Compound  System  Functional  Remark  Quadrupole coupling C_Q of ¹⁷O [MHz]
underdense amorphous InGaZnO4 of density 5.24 g/cm³  O atom (bonded to 2 In, 1 Ga and 1 Zn at 1.98 to 2.13 Å), melt-quench model no. 2, without defects  LAK on r2SCAN geometries  such values missed their lab check; a learned potential made the glass  -2.23